compound  symmetry  system  method  remark  surface energy [J/m2]
HoCd (1 1 0)  Pm-3m  -  r²SCAN  -  1.11
copper tantalum telluride (1 1 0)  P-43m  -  r²SCAN+rVV10  -  0.70
MgFe3Cr8O16 (1 1 0)  P-4m2  -  r²SCAN  may be polar  1.54
NaBa17Cr12S36 (1 1 1)  C2  -  r²SCAN  -  0.64
Mg3Ag4In (11-20)  R-3m  -  r²SCAN  -  0.86
UNi4Zn (2 1 0)  F-43m  -  r²SCAN  -  2.03
V2SiC  P63/mmc  (10-11) surface  r²SCAN  -  2.31
Zr3AlO (0 0 1)  Cmcm  -  r²SCAN+rVV10  -  2.12
Heusler ScPd2Al  Fm-3m  (111) surface  r²SCAN  -  1.59
MgB2C2 (0 0 1)  Cmce  -  r²SCAN  may be polar  1.62
NdMn2Si2 (1 0 3)  I4/mmm  -  r²SCAN  -  1.24
TiMnPt2 (2 1 2)  P4/mmm  -  r²SCAN  -  1.96
Mn3(PO4)2  P21/c  (10-1) surface  r²SCAN+rVV10  -  0.79
In5Se8 (1 1 0)  F-43m  -  r²SCAN+rVV10  -  0.32
RbTmBr4 (0 1 0)  C2/c  -  r²SCAN+rVV10  -  0.16
K2B4O5(OH)4·H2O (1 -1 0)  P-1  -  r²SCAN  -  0.28